Simulation summary

| formula | space group | functional | remark | result |
|---|---|---|---|---|
| monoclinic Hg3K2F8 | C2/m, No. 12 | DFT-r2SCAN | - | electron effective mass 0.71 electron masses |
| trigonal In3Pd4Hf2 | P-3m1, No. 164 | DFT-r2SCAN | - | computed band gap 0.0 eV |
| triclinic NiCa2SbO6 | P-1, No. 2 | r²SCAN+U shifted to the HSE06 gap | - | refractive index at long wavelengths 2.32; electronic permittivity 5.40; refractive index at 589 nm 2.87; birefringence at long wavelengths 0.329; birefringence at 589 nm 0.503; onset of direct absorption at 1 per μm 1.98 eV |
| tetragonal Pd2BiNaF8 | I422, No. 97 | DFT-HSE06 | - | computed least direct gap 3.27 eV; computed band gap with spin-orbit coupling 2.95 eV; computed least direct gap with spin-orbit coupling 3.01 eV |
| MgTaTeO6 | P-31c | DFT-r2SCAN | - | electrons per atom (filled shells, Ta 5d) 2.3; band centre from the Fermi level (filled shells, Ta 5d) -5.70 eV; electrons per atom (filled shells, Te 5s) 1.2; band centre from the Fermi level (filled shells, Te 5s) -9.36 eV; electrons per atom (filled shells, Te 5p) 1.4; band centre from the Fermi level (filled shells, Te 5p) -7.34 eV |
| orthorhombic ZnPd6Ti5 | Immm, No. 71 | DFT-r2SCAN | - | volume 15 Å³ per atom |
| cubic Ba4KSb3O12 | Im-3m, No. 229 | r²SCAN shifted to the HSE06 gap | - | onset of direct absorption at 10 per μm 5.20 eV; direct absorption at 589 nm 0.00 per μm; efficiency of an ideal solar cell 0.5 μm thick by direct absorption 0.0 % |
| Sr2CoWO6 | P-1 | r²SCAN+U | - | elastic constant (C45) -21.5 GPa; elastic constant (C46) -3.1 GPa; elastic constant (C56) 4.4 GPa |
| monoclinic CaNbO2N (calcium niobium oxynitride) | P21/c, No. 14 | DFT-r2SCAN | - | field gradient Vzz (Ca) -1.55 ×10²¹ V/m²; field gradient's asymmetry (Ca) 0.83; quadrupole coupling size (Ca) 1.52 MHz; highest NQR line (Ca) 0.302 MHz; field gradient Vzz (N) -3.53 ×10²¹ V/m²; field gradient's asymmetry (N) 0.35 |
| CuPdRh2O6 | Cmmm | r²SCAN+U | - | mean Bader charge (Cu) 1.20 e; mean Bader charge (Pd) 1.08 e; mean Bader charge (Rh) 1.60 e; mean Bader charge (O) -0.92 e |
| TbTm3(PO4)4 | Cm | r²SCAN shifted to the HSE06 gap | 4f levels left out | onset of direct absorption at 1 per μm 8.30 eV; computed onset above band gap 0.22 eV; onset of direct absorption at 10 per μm 8.49 eV; direct absorption at 589 nm 0.00 per μm; efficiency of an ideal solar cell 0.5 μm thick by direct absorption 0.0 % |
| rhombohedral Zn2Ni3Ti2 | R-3m, No. 166 | DFT-r2SCAN | - | plasma frequency 2.97 eV; rms Fermi velocity 2.92 ×10⁵ m/s; resistivity times mean free path 18.0 ×10⁻¹⁶ Ω m²; lowest plasma frequency 2.82 eV; highest plasma frequency 3.25 eV; resistivity times mean free path along best axis 13.5 ×10⁻¹⁶ Ω m² |
| tetragonal BiAuBa | I41md, No. 109 | r²SCAN+rVV10 | - | electrons per atom (filled shells, Ba 5p) 6.0; band centre from the Fermi level (filled shells, Ba 5p) -14.13 eV; electrons per atom (filled shells, Au 5d) 9.8; band centre from the Fermi level (filled shells, Au 5d) -4.71 eV; electrons per atom (filled shells, Bi 6s) 1.8; band centre from the Fermi level (filled shells, Bi 6s) -11.10 eV |
| tetragonal PtPdNiCo | I-4m2, No. 119 | DFT-r2SCAN | - | permittivity at 633 nm (ε1) -12; permittivity at 633 nm (ε2) 32 |
| Cs2SnAsH | P21/m | r²SCAN+rVV10 | - | computed least direct gap 0.83 eV; computed band gap with spin-orbit coupling 0.83 eV |
| tetragonal Ga4Ir3NiLa2 | P-4m2, No. 115 | DFT-r2SCAN | - | shear modulus 31.2 GPa; Young's modulus 86.8 GPa; Poisson ratio 0.39; density 10.6 g/cm³; hydrostatic bulk modulus 134 GPa; universal anisotropy index 0.46 |
| Sr3Au3Ge2 | Cmcm | DFT-r2SCAN | - | unscreened plasma energy of free electrons 2.24 eV; least unscreened plasma energy over polarisations 0.75 eV; lowest plasmon 9.71 eV; plasmonic quality −ε1/ε2 at 633 nm 0.11; sunlight absorbed by an opaque piece 47 %; daylight through a 10 nm film 33 % |
| orthorhombic NiVB2 | Pnma, No. 62 | DFT-r2SCAN | - | interband ε2 (0.5 eV) 87; interband ε2 (0.75 eV) 58; interband ε2 (1 eV) 47; interband ε2 (1.25 eV) 39; interband ε2 (1.5 eV) 30; interband ε2 (2 eV) 18 |
| CaAu3Al3 | P21/m | DFT-r2SCAN | - | nearest neighbours (Au–Al) 2.54 Å; nearest neighbours (Ca–Au) 3.14 Å |
| trigonal IrSCl | P3m1, No. 156 | r²SCAN+rVV10 shifted to the HSE06 gap | - | refractive index at long wavelengths 2.84; electronic permittivity 8.08; refractive index at 589 nm 3.12; birefringence at long wavelengths 0.581; birefringence at 589 nm 0.735; Abbe number 7.0 |
| CaFeSi | Cmme | r²SCAN+rVV10 | - | nearest neighbours (Fe–Si) 2.42 Å; nearest neighbours (Ca–Fe) 3.02 Å |
| triclinic C8H12Br2O | P-1, No. 2 | r²SCAN with spin–orbit coupling | - | r2SCAN gap with the coupling 4.74 eV |
| hexagonal Bi2AuSc6 | P-62m, No. 189 | DFT-r2SCAN | - | states at the Fermi level per eV per atom of its element (Sc 3d) 0.80; states at the Fermi level per eV per atom of its element (Au 5d) 0.075; states at the Fermi level per eV per atom of its element (Bi 6s) 0.007; states at the Fermi level per eV per atom of its element (Bi 6p) 0.049 |
| triclinic Cs2H2SiP4O14 | P-1, No. 2 | DFT-r2SCAN | - | distance to the next valence band 0.10 eV |
| orthorhombic Ga2Ni2Ba | Fddd, No. 70 | DFT-r2SCAN | - | interband ε2 (0.5 eV) 83; interband ε2 (0.75 eV) 47; interband ε2 (1 eV) 24; interband ε2 (1.25 eV) 21; interband ε2 (1.5 eV) 18; interband ε2 (2 eV) 8.7 |
| monoclinic PuK3I6 | P21/c, No. 14 | r²SCAN+U | - | mean Bader charge (K) 0.85 e; mean Bader charge (Pu) 1.81 e; mean Bader charge (I) -0.73 e |
| Rb2KMoF6 | Fm-3m | r²SCAN+U | - | electrons per atom (filled shells, F 2p) 5.7; band centre from the valence band top (filled shells, F 2p) -4.17 eV |
| monoclinic Nb2Gd4Na2K2O13 | C2/c, No. 15 | DFT-r2SCAN | - | magnetic moment 0.0 μB per atom |
| hexagonal Ga3Pt3Ni2 | P63/mcm, No. 193 | DFT-r2SCAN | - | permittivity at 633 nm (ε1) -3.0; permittivity at 633 nm (ε2) 21 |
| tetragonal GaNiMg4 | I4/mcm, No. 140 | DFT-r2SCAN | - | width of hyperbolic range 0.00 eV; mean interband ε2 from 800 to 2500 nm 43 |
| In4GeSe4 | Pa-3 | r²SCAN+rVV10 | - | bulk modulus 33 GPa |
| Hf3V8W | P3m1 | DFT-r2SCAN | - | absorption of a small sphere in water (400 to 700 nm) 9.9 μm²/μm³; absorption of a small sphere in water (700 to 1350 nm) 3.6 μm²/μm³ |